DFT results

Task: estimate the HSE06 hybrid DFT result for LiAuH2 (space group R-3m) (-2% uniaxial strain along [11-20]).
Answer: length of lattice vector c 14.39 Å, ρ 7.991 g cm⁻³, mean distance to the closest neighbouring atom 1.733 Å, minimum first-shell distance around H 1.647 Å, longest H–X distance (X = first-shell neighbor) 1.647 Å and mean strain normal to the load axis 0.455 %